crystal & space group & system & functional & remark & result \\
\hline
[Ca(H2O)9]²⁺(aq) + F⁻(aq) ⇌ [CaF(H2O)7]⁺(aq) + 2 H2O & - & - & r²SCAN-D4/SMD//B3LYP-D4 with no outer waters & the same calculation in ωB97M-V/SMD missed its lab check; the method's mean absolute error on like measurements is 8.8 log units & log10 K_assoc at T = 25 °C 16.5 \\
sapphire (alumina) & - & interstitial Ag (Ag_i) diffusion, path: the lowest for long-range travel within one plane, charge +1 & r²SCAN & a rival form or path lies close; not checked against measurements & migration barrier at a hydrostatic volumetric strain of -1.5% 1.493 eV; migration barrier at a hydrostatic volumetric strain of +1.5% 1.499 eV; migration energy at -2% biaxial strain in the (001) plane 1.517 eV; migration energy at +2% biaxial strain in the (001) plane 1.371 eV; activation energy for migration in the most favorable orientation, uniaxially stressed along [100] to -1% strain 1.434 eV; activation energy for migration in the most favorable orientation, uniaxially stressed along [100] to +1% strain 1.413 eV \\
aqueous [MoO3(C6H5O)]⁻ & - & tetrahedral, singlet, ligand bound by 1 phenolic O; ligand, in any protonation state: phenolate & B3LYP-D4/C-PCM with no outer waters & - & zero point energy E_ZP 269.8 kJ/mol; number of atoms directly bonded to the molybdenum atom 4 \\
TiBr3 adsorbed on Si-terminated TiSi(210) (axes b < c < a) & - & - & rev-vdW-DF2 & - & d_min(Ti–Si), adsorbate Ti to surface Si 2.51 Å; shortest adsorbate-surface Ti-Ti bond length 3.15 Å; d_min(Br–Ti), adsorbate Br to surface Ti 2.63 Å; maximum Ti-Br bond length within the adsorbate 2.50 Å \\
hydroxylated m-ZrO2(-111) slab with 4.5 bridge-bonded OH per nm² of surface & - & C atom (in C6H17N2OZr; bonded to 3 H and N; one of 2 alike) of the adsorbed product of the step O-Zr(NEtMe)3* + H2O → O-Zr(NEtMe)2(OH)* + HNEtMe (earlier: Zr(NEtMe)4 binds at O-H and loses NEtMe as HNEtMe), 0.75 nm⁻² coverage & PBEsol ΔSCF on r²SCAN+rVV10 geometries & not checked against measurements; the product may have lower forms & C 1s core-level shift with respect to C bound to 3 H and N in gaseous Zr(NEtMe)4 -0.58 eV \\
Co2LaB2 & I4/mmm & r2SCAN-optimized geometry & r²SCAN+SOC & - & (ρ₀λ)_a, constant mean free path 16.5 ×10⁻¹⁶ Ω m²; ρ₀λ product along c (constant mean free path approximation) 12.3 ×10⁻¹⁶ Ω m²; ρ_0λ from the directionally averaged conductivity in the constant-mean-free-path approximation 14.8 ×10⁻¹⁶ Ω m² \\
cyclo[C(CHC)CH(O)CHCHCHCH]* → cyclo[C(CHC)CH(O)CCHCHCH]* + H* on Ru(10-15) & - & - & harmonic transition-state theory on optB88-vdW//rev-vdW-DF2 & the same calculation in rev-vdW-DF2 missed its lab check on barriers & base-10 logarithm of the forward reaction rate constant in s⁻¹ at 200 °C -2.1; base-10 logarithm of the forward reaction rate constant in s⁻¹ at 300 °C 0.6; base-10 logarithm of the forward reaction rate constant in s⁻¹ at 400 °C 2.5; log10 of the reverse reaction rate per site in s⁻¹ at unit coverages and 300 °C 4.1 \\
cyclo[CH(SiI2)CHCHCHCH]* → cyclo[CH(SiI)CHCHCHCH]* + I* on Si-terminated RhSi(011) (MnP type, b < a < c) & - & - & rev-vdW-DF2 & not checked against measurements & ΔE_r (each adsorbed species calculated separately) 0.07 eV \\
cleavage of one H atom from adsorbed CH2CH to form CH2C* and H* on the Sc/Si termination of ScSi(010) (axes chosen so that c < a < b) & - & - & rev-vdW-DF2 & not checked against measurements & ΔE_r (each adsorbed species calculated separately) 0.12 eV \\
dissociation of adsorbed CH3CH2CH into adsorbed CH3CH2C and H on the N/Ti-terminated TiN(100) surface & - & - & optB88-vdW//rev-vdW-DF2 & not checked against measurements & ΔE_r (each adsorbed species calculated separately) 0.72 eV \\
Sc5Re2C7 & Cmmm & r2SCAN structure, axes c < a < b & r²SCAN & - & average Fermi velocity 5.08 ×10⁵ m/s \\
amorphous SiO2 & - & one NH3 molecule & transition-state theory on r²SCAN+rVV10 & not checked against measurements; a learned potential made the glass; may hold only below about 10^3 Pa; uncertain by an order of magnitude or more; a real film may be far more permeable; in some cells a lower path may be missing & common logarithm of the infinite-dilution permeability in mol m⁻¹ s⁻¹ Pa⁻¹ at T = 25 °C (median of 5 supercells) -19.9 \\
a free-standing (101) film of 8 cation layers cut from polar orthorhombic (Pca21) HfO2 & - & polar axis c, 1×2 cell, with 3 × (F⁻ added on the positive face and O replaced by F on the negative face) per 73 Å² cell & r²SCAN+rVV10 & not checked against measurements & total energy of the corresponding bulk phase relative to the bulk m-phase (P21/c) 44.8 meV per cation; vacuum level offset ΔE_vac (positive polar face minus negative polar face) 1.24 eV; ionization energy shift with respect to the bare film (referenced to the bulk band edge, average of both faces) 1.00 eV \\
reaction Ru(chd)(CO)2* → Ru(CO)2* + chd* on Ru/Si-terminated CsCl-type RuSi(110) & - & chd: 1,3-cyclohexadiene & rev-vdW-DF2 & this method missed its lab check & E_a from the adsorbed reactant 1.33 eV \\
amorphous InGaZnO4 generated with a cooling rate of 270 K/ps & - & O atom (bonded to 1 In, 1 Ga and 2 Zn; 3.25 Å from the defect) at interstitial H (charge -1; as H on metal; nearest metals In at 1.9 Å, In at 1.9 Å, Zn at 2.9 Å, Ga at 3.1 Å and Zn at 3.7 Å) & r²SCAN & such values missed their lab check; a learned potential made the glass; usually not the lowest form at this charge & oxygen-17 quadrupolar coupling C_Q 2.63 MHz; electric-field-gradient (EFG) asymmetry η 0.31 \\
asymmetric 48.2° grain boundary (5 -7 1)/(-1 -1 1) (Σ15) in fluorite CoSi2 & - & - & r²SCAN + Landauer transport & this method missed its lab check on pure metals' clean boundaries & ASR (area-specific resistance) 2.06 fΩ m²; mean reflection coefficient for electrons arriving from the (5 -7 1) grain 62.0 %; mean reflection coefficient for electrons arriving from the (-1 -1 1) grain 63.3 %; Landauer conductance per unit area 0.3037 ×10¹⁵ S/m² \\
decomposition of surface-bound Al(C2H5)2(CH3O) to surface-bound Al(C2H5)(CH3O) and C2H5 on aluminum-terminated Al3Ta(110) & - & - & RPBE//rev-vdW-DF2 & this method puts whole depositions too far uphill & ΔE_r (each adsorbed species calculated separately) -0.09 eV \\
ZnO (wurtzite), Mg content 66.7% of cation sites & - & (0001) film under -1% biaxial strain, one quasirandom Mg32Zn16O48 supercell, lowest of the unconstrained polarization-reversal paths found, 48 f.u. reversed & LDA & not checked against measurements & ferroelectric switching barrier 63.4 meV per formula unit \\
orthorhombic-phase Hf0.5Zr0.5O2 layer contacted on both sides by W(001), with oxygen added at 6.0 atoms nm⁻² & - & interstitial O (in the electrode's outer plane that the polarization points away from; nearest its centre are O at 0.0 Å, W at 1.9 Å and W at 2.0 Å) in a stack & PBEsol on r²SCAN geometries & atoms' shifts narrowly missed their lab check; one small model of the interface; the stack has a lower, rebuilt form & change in initial-state W 4f binding energy caused by the defect at one atom 1.9 Å from its centre 0.73 eV; change in initial-state W 4f binding energy caused by the defect at one atom 2.0 Å from its centre 0.33 eV; mean initial-state W 4f core-electron binding energy shift (ΔCEBE) induced by the defect on 2 atoms lying 2.1 Å from its centre 0.45 eV; change in initial-state O 1s binding energy caused by the defect at one atom 2.5 Å from its centre -0.26 eV; change in initial-state O 1s binding energy caused by the defect at one atom 2.6 Å from its centre 0.06 eV; change in initial-state O 1s binding energy caused by the defect at one atom 2.7 Å from its centre -0.05 eV \\
zinc oxide & - & substitutional Mn on the Zn site, charge +2, spin 3/2, about Cs symmetry, nucleus: Mn with 4 O at 1.77 to 1.82 Å, part of the defect and with the most spin & r²SCAN on HSE06 geometries & - & Voronoi spin population of the atom 2.755 electrons \\
gallium nitride & - & complex of a Ga vacancy defect and a N vacancy defect, charge +3, spin 3/2, about Cs symmetry, nucleus: Ga with 4 N at 1.94 to 1.95 Å, 3.51 Å from the atom with the most spin, mean of 2 alike & DD-PBE0 on HSE06 geometries & a state with opposed spins is lower; the ground state is unsure & Voronoi spin population of the atom -0.002 electrons \\
uncovered (110) face of tantalum & - & Cl atom (bonded to 3 Ta of the surface; Cl-surface Ta 2.52 to 2.63 Å; one of 2 alike) of reacted AlCl3 (split into Al (on Ta) and 3 × Cl (on Ta)), 0.81 nm⁻² coverage & PBEsol ΔSCF on r²SCAN+rVV10 geometries & not checked against measurements; other products may be lower & Cl 2p3/2 core-level shift (CLS) from Cl bound to Al in gas-phase AlCl3 after conversion to the vacuum scale by adding the adsorbate-free surface's work function -1.98 eV \\
amorphous phase of In-Ga-Zn-O with 1:1:4 cation stoichiometry & - & O atom (bonded to 4 Zn; 3.66 Å from the defect) at an O vacancy (charge 0; the missing O was bonded to 1 In, 1 Ga and 1 Zn; nearest metals In at 1.9 Å, Zn at 2.0 Å, Ga at 2.0 Å, Zn at 3.2 Å and Zn at 3.3 Å) & HSE06 on r²SCAN geometries & such values missed their lab check; a learned potential made the glass; it may ionize in a larger cell & oxygen-17 quadrupolar coupling C_Q 2.35 MHz \\
Cl⁻ formation from gaseous WCl2(OH) by electron-induced ion-pair dissociation, leaving WCl(OH)⁺ & - & - & B2GP-PLYP-D3(BJ)//ωB97X-D3(BJ) & not checked against measurements & 0 K thermochemical limit for the reaction 8.23 eV \\